α-Al2O3 (R-3c), C on Al's site next to Zr on Al's site, charge -1, spin 1/2, about C1 symmetry, nucleus: O with 3 Al at 1.76 to 1.84 Å, 2.49 Å from the atom with the most spin by hybrid DFT (HSE06) (remark: this charge is never the stable one) => ¹⁷O hyperfine coupling (A_xx + A_yy + A_zz)/3 -40.4 MHz, electron–nuclear dipolar coupling constant T for ¹⁷O (A∥ = A_iso + 2T) -7.22 MHz, ¹⁷O NQCC 2.61 MHz, electric field gradient asymmetry parameter 0.69, Voronoi atomic spin population ρ 0.045 electrons, N_s↑ − N_s↓ in the atom's PAW sphere 0.005 electrons
MgO (Fm-3m), Li on Mg's site, charge 0, spin 1/2, about C4v symmetry, nucleus: O with 5 Mg at 2.14 to 2.21 Å and 1 Li at 2.30 Å, with the most spin by hybrid DFT (HSE06) (remark: HSE06, which gave the structure, may spread the hole too far) => ¹⁷O hyperfine coupling (A_xx + A_yy + A_zz)/3 -37.6 MHz, electron–nuclear dipolar coupling constant T for ¹⁷O (A∥ = A_iso + 2T) -100 MHz, ¹⁷O NQCC -13.1 MHz, electric field gradient asymmetry parameter 0.00, Voronoi atomic spin population ρ 0.660 electrons, N_s↑ − N_s↓ in the atom's PAW sphere 0.010 electrons
ordered Hf0.5Zr0.5O2 (#7), chromium atom occupying a hafnium lattice site, polar orthorhombic phase, Hf and Zr in alternate (001) planes, charge 0, spin 1, about C1 symmetry, nucleus: O with 1 Cr at 1.87 Å and 2 Zr at 2.08 to 2.21 Å, 1.87 Å from the atom with the most spin by PBEsol on HSE06 geometries => ¹⁷O hyperfine coupling (A_xx + A_yy + A_zz)/3 2.45 MHz, electron–nuclear dipolar coupling constant T for ¹⁷O (A∥ = A_iso + 2T) -4.00 MHz, ¹⁷O NQCC -3.72 MHz, Voronoi atomic spin population ρ 0.010 electrons
alpha-quartz SiO2 (P3221), S on O's site next to S on O's site, charge +1, spin 1/2, about C2 symmetry, nucleus: O with 2 Si at 1.59 to 1.63 Å, 3.17 Å from the atom with the most spin, mean of 2 alike by PBEsol on HSE06 geometries => ¹⁷O hyperfine coupling (A_xx + A_yy + A_zz)/3 -0.37 MHz, electron–nuclear dipolar coupling constant T for ¹⁷O (A∥ = A_iso + 2T) -0.96 MHz, ¹⁷O NQCC -5.11 MHz, Voronoi atomic spin population ρ 0.005 electrons
baddeleyite-type hafnium(IV) oxide, palladium atom occupying a hafnium lattice site, charge +2, spin 1, about C1 symmetry, nucleus: O with 3 Hf at 2.16 to 2.22 Å, 2.61 Å from the atom with the most spin by DD-PBE0 on HSE06 geometries => ¹⁷O hyperfine coupling (A_xx + A_yy + A_zz)/3 -22.9 MHz, electron–nuclear dipolar coupling constant T for ¹⁷O (A∥ = A_iso + 2T) -59.4 MHz, ¹⁷O NQCC -12.8 MHz, Voronoi atomic spin population ρ 0.769 electrons
m-zirconium(IV) oxide, scandium–carbon defect pair (Sc_Zr–C_O), charge 0, spin 1/2, on the O site with 3 Zr at a mean 2.09 Å, about C1 symmetry, nucleus: O with 4 Zr at 2.12 to 2.30 Å, 2.64 Å from the atom with the most spin by DD-PBE0 on HSE06 geometries (remark: this charge is never the stable one) => ¹⁷O hyperfine coupling (A_xx + A_yy + A_zz)/3 -19.2 MHz, electron–nuclear dipolar coupling constant T for ¹⁷O (A∥ = A_iso + 2T) -4.91 MHz, ¹⁷O NQCC -0.79 MHz, Voronoi atomic spin population ρ 0.037 electrons
HfSiO4 (hafnium(IV) silicate) (#141), cobalt atom occupying a hafnium lattice site, charge -1, spin 2, about C2v symmetry, nucleus: O with 1 Si at 1.63 Å, 1 Co at 2.03 Å and 1 Hf at 2.23 Å, 2.03 Å from the atom with the most spin, mean of 2 alike by hybrid DFT (HSE06) => ¹⁷O hyperfine coupling (A_xx + A_yy + A_zz)/3 -17.0 MHz, electron–nuclear dipolar coupling constant T for ¹⁷O (A∥ = A_iso + 2T) -2.73 MHz, Voronoi atomic spin population ρ 0.085 electrons, N_s↑ − N_s↓ in the atom's PAW sphere 0.008 electrons, N_p↑ − N_p↓ in the atom's PAW sphere 0.072 electrons
β-gallium sesquioxide, tin–carbon defect pair (Sn_Ga–C_O), charge 0, spin 1/2, on the Ga site with 6 O at a mean 2.00 Å and the O site with 3 Ga at a mean 1.87 Å, about Cs symmetry, nucleus: O with 4 Ga at 1.89 to 2.09 Å, 2.98 Å from the atom with the most spin, mean of 2 alike by r2SCAN on HSE06 geometries (remark: this charge is never the stable one; in a test radical the isotropic part was over 25% off the all-electron value) => ¹⁷O hyperfine coupling (A_xx + A_yy + A_zz)/3 -4.22 MHz, electron–nuclear dipolar coupling constant T for ¹⁷O (A∥ = A_iso + 2T) -1.44 MHz